First-principles data

When the ordered In0.75Ga0.25Sb(1 0 1) surface in I-42m, No. 121 (In termination above Sb) is calculated with r2SCAN+rVV10, the work function Φ is 4.69 eV. When the ScHf2Fe3(1 0 0) surface in P4/mmm, No. 123 (3 Fe termination above ScHf2) is calculated with r2SCAN meta-GGA, the work function Φ is 3.88 eV.